LaRhGe (space group P21/c) | DFT-r2SCAN | ρ 7.95 g/cc | energy relative to competing phases -1 meV/atom | E_coh per atom 5.40 eV/atom | total density of states (TDOS) at E_F 0.27 per eV per atom
RbYZnTe3 (space group Cmcm) | an optimally tuned hybrid with spin-orbit coupling | theoretical energy gap 2.52 eV
potassium strontium vanadate (space group P212121) | DFT-r2SCAN | net magnetization 0.00 μ_B/atom
Ti3Cu4(107) slab (space group I4/mmm) | DFT-r2SCAN | electron work function 4.18 eV